First-principles data

crystal; space group; case; method; calculated Eg (direct) [eV]
MoW3S5Se3; P3m1, #156; -0.8% uniaxial strain along [11-20]; LDA; 1.222